First-principles data

With DFT (r2SCAN), we obtain for a neutral Ga vacancy (site 1 of 4) in InGa4AlSb6 [P3m1] (36-atom cell) an avg. 1NN radial relaxation around the defect (+ outward, − inward) of -0.242 Å and a largest displacement of a host atom of 0.338 Å.